Simulation summary

| Formula | Space group | Theory | Result |
|---|---|---|---|
| MgGeWO₆ | P3̄1c, no. 163 | r2SCAN | calculated least direct gap 2.94 eV; calculated band gap with spin-orbit coupling 2.87 eV |
| Ru₄MnSc₃ | P4/mmm, no. 123 | r2SCAN | mean Bader charge (Sc) 1.48 e; mean Bader charge (Mn) 0.65 e; mean Bader charge (Ru) -1.27 e |
| Cs2Ti(IO3)6 | R-3 | r2SCAN | mean Bader basin volume (Cs) 33.1 Å³; mean Bader basin volume (Ti) 6.9 Å³; mean Bader basin volume (I) 17.2 Å³; mean Bader basin volume (O) 16.0 Å³ |
| HfMg | P4/nmm, no. 129 | r2SCAN | plasma frequency 3.95 eV; rms Fermi velocity 6.15 ×10⁵ m/s; resistivity times mean free path 21.2 ×10⁻¹⁶ Ω m²; lowest plasma frequency 2.92 eV; highest plasma frequency 4.37 eV; resistivity times mean free path along best axis 17.0 ×10⁻¹⁶ Ω m² |
| Ga₂Ag₄Ba | Cmmm, no. 65 | r2SCAN | states at the Fermi level per eV per atom of its element (Ba 5d) 0.55; states at the Fermi level per eV per atom of its element (Ag 4d) 0.053; states at the Fermi level per eV per atom of its element (Ga 4s) 0.060; states at the Fermi level per eV per atom of its element (Ga 4p) 0.62 |
| CoBaCl₄ | I4₁/amd, no. 141 | r2SCAN+U+rVV10 | electron effective mass 27.00 electron masses |
| RbKUS4 | Cmcm | r2SCAN+rVV10 | electron mass (along c) 1.5 m_e; electron mass (along a) 1.5 m_e |
| CoLi₂O₃ | C2/m, no. 12 | r2SCAN+U | mean spins with what they induce (Co) 1 μB |
| Sn₃Mg₂La₂ | C2/m, no. 12 | r2SCAN | plasma frequency 2.44 eV; rms Fermi velocity 3.94 ×10⁵ m/s; resistivity times mean free path 34.0 ×10⁻¹⁶ Ω m²; lowest plasma frequency 1.82 eV; highest plasma frequency 2.86 eV; resistivity times mean free path along best axis 24.8 ×10⁻¹⁶ Ω m² |
| IrLaCa₂Ba | P4/mmm, no. 123 | r2SCAN | reflectance (450 nm) 56 %; reflectance (550 nm) 49 %; reflectance (633 nm) 48 %; reflectance (650 nm) 47 % |
| Ni5SnSb | P4/mmm | r2SCAN | calculated band gap 0.0 eV |
| MoUCsO₆ | Imma, no. 74 | r2SCAN+U | volume 17 Å³ per atom |